Computed values

r²SCAN predicts that Ag substituting for Ir at the Σ3 (112)[1-10] symmetric tilt grain boundary in CsCl-type IrAl (one solute atom per 0.88 nm²) (remark: not checked against measurements) has a ΔW_sep per solute atom (Rice-Wang), solute at the most stable site of either fracture surface, negative for embrittlement of -1.26 eV, a ΔW_sep per unit area with the solute on its preferred fracture surface, at the most stable site of -0.23 J m⁻² and an E_seg^FS (substitutional in bulk IrAl → lowest-energy site on either fracture surface, negative = bound) of -2.02 eV.
GGA-PBEsol predicts that Sc segregated at the Σ5 (210)[001] symmetric tilt grain boundary in bcc Mo (areal solute density 1/0.89 nm⁻²) (remark: only its sign in r2SCAN was checked against measurements) has a ΔW_sep per solute atom (Rice-Wang), solute at the most stable site of either fracture surface, negative for embrittlement of -1.25 eV.